At the DD-RSH-CAM level, the point defect Cu_Al in ordered AlSb0.5As0.5 (P-4m2) (an ordered alloy) (remark: spin-orbit coupling matters here, and is left out; less sure for a partly filled d or f shell; this method missed its lab check) shows a transition level above valence band (0/-1) of 0.40 eV, a transition level below conduction band (0/-1) of 1.02 eV, a transition level above valence band (-1/-2) of 0.99 eV and a transition level below conduction band (-1/-2) of 0.44 eV. According to r²SCAN, vanadium substituting for Zr in monoclinic ZrO2 (net spin 1 μB at charge +2 and 0 μB at charge +1) (remark: the same atoms are lower as another defect; one charge would lose its carrier to a band; the host itself traps this carrier about as well; this method missed its lab check) has a transition level above valence band (+2/+1) of -0.17 eV and a transition level below conduction band (+2/+1) of 4.32 eV. At the HSE level, Pb on Ba's site in rhombohedral BaTiO3 (R3m) (remark: spin-orbit coupling matters here, and is left out; the host's gap is unsure) shows a transition level above valence band (+2/0) of 0.62 eV and a transition level below conduction band (+2/0) of 3.53 eV. At the DD-r2SCAN level, the point defect Cu_Zn in zinc-blende ZnTe (in its lowest form at each charge) (remark: not checked against measurements) shows a transition level above valence band (0/-1) of 0.33 eV, a pressure coefficient of the transition level's height above the valence band (0/-1) of -10 meV/GPa and a pressure coefficient of the transition level's depth below the conduction band (0/-1) of 116 meV/GPa. Experimentally, ZnTe (F-43m) has a defect level above the valence band of 0.15 eV (for Cu, acceptor, Zn site). According to dielectric-dependent range-separated hybrid r2SCAN, a vacancy of Mo beside O on Te's site in free-standing monolayer 2H-MoTe2 (remark: the defect holds the carrier little better than the perfect sheet does; a charge is only barely stable; such values missed their lab check) has a transition level above valence band (-1/-2) of 1.76 eV, a transition level below conduction band (-1/-2) of 0.14 eV and a transition level relative to the vacuum level (-1/-2) of -3.63 eV. According to DD-r2SCAN, the point defect F_O in hexagonal La2O3 (on the O site with 6 La neighbours at a mean 2.73 Å, net spin 0 μB at charge +1 and 1 μB at charge 0) (remark: the host itself traps this carrier about as well) has a transition level above valence band (+1/0) of 5.52 eV and a transition level below conduction band (+1/0) of 0.51 eV. According to G0W0 from r2SCAN + r2SCAN relaxation energies, Pd on Li's site in ferroelectric LiTaO3 (R3c) (remark: less sure for a partly filled d or f shell; a charge may not be stable; the host's gap is unsure; not converged with the cell's size; not checked against measurements) has a transition level above valence band (+3/+2) of 2.38 eV and a transition level above valence band (0/-1) of 3.87 eV. According to DD-RSH-CAM, Sn on Nb's site in B-Nb2O5 (C2/c) (remark: this method missed its lab check) has a transition level above valence band (+1/0) of 1.47 eV and a transition level below conduction band (+1/0) of 3.34 eV. According to G0W0 from r2SCAN + r2SCAN relaxation energies, the point defect Ce_Ga in ordered Ga0.75Al0.25P (P-43m) (an ordered alloy) (remark: less sure for a partly filled d or f shell; a doubtful quasiparticle; not converged with the cell's size; not checked against measurements) has a transition level above valence band (+1/0) of 0.62 eV. According to r2SCAN with HSE06 band edges, the point defect Ca_B in zinc-blende BP (remark: this method missed its lab check) has a transition level above valence band (0/-1) of 1.54 eV and a transition level below conduction band (0/-1) of 0.42 eV. At the HISS level, the point defect P_In in zinc-blende InP (F-43m) (net spin 1 μB at charge +1 and 0 μB at charge 0, in a metastable form at charge 0) (remark: this method missed its lab check) shows a transition level above valence band (+1/0) of 1.32 eV and a transition level below conduction band (+1/0) of 0.41 eV. According to r²SCAN, an Al_Si-H_i pair in sinoite (Si2N2O) (in its lowest form at each charge) (remark: the pair may not be bound; not checked against measurements) has a transition level above valence band (0/-2) of 4.04 eV, a pressure coefficient of the transition level's height above the valence band (0/-2) of 30 meV/GPa and a pressure coefficient of the transition level's depth below the conduction band (0/-2) of 37 meV/GPa.